Simulation summary

At the r2SCAN+rVV10 level, a hexagonal ZnO(11-20)/layered LiNbO2(0001) stack shows a W_sep of 1.37 J/m², a minimum atom–atom distance between film and substrate of 1.85 Å and an interface dipole barrier of 2.82 eV.